Simulation summary

DFT-PBE run on CoNiGeSi(010) (Pmn21, #31), 10.5 Å thick finished: workfunction = 4.69 eV
DFT (LDA) run on Ca2N(11-20) (R-3m, #166), 3.6 Å thick (remark: doubtful) finished: workfunction = 2.19 eV; vs experiment: Ca2N (R-3m): work function = 2.6 eV (plane perpendicular to the anionic electron layer)
DFT (LDA) run on CrGeTe2 (P-3m1), (10-10) surface, 14.4 Å film finished: workfunction = 4.55 eV
DFT-PBEsol run on LaMnAs(100) (P4/nmm, #129), 10.0 Å thick finished: workfunction = 2.66 eV
DFT-PBEsol run on L10 PdNi(110), 5.6 Å thick finished: workfunction = 5.05 eV
DFT-PBE run on TaNbAsP(010) (Imm2, #44), 5.1 Å thick finished: workfunction = 4.46 eV
DFT-PBE run on MnGa2S4, sheet (remark: doubtful) finished: workfunction = 5.65 eV
DFT (LDA) run on Mo3CrN4(11-20) (P-6m2, #187), 7.0 Å thick (remark: doubtful) finished: workfunction = 4.70 eV
DFT-PBEsol run on L12 TiPd3(111), 8.9 Å thick finished: workfunction = 5.10 eV
DFT-PBE run on Li7Sn2(100) (Cmmm, #65), 9.7 Å thick finished: workfunction = 2.44 eV
DFT-PBE run on B20 NiSi(001), 8.9 Å thick finished: workfunction = 4.72 eV; vs experiment: NiSi (Pnma): work function = 4.84 eV (approximate value)
DFT (LDA) run on ordered W0.5Mo0.5O3 (Amm2, #38), isolated sheet, 1L (remark: doubtful) finished: workfunction = 8.31 eV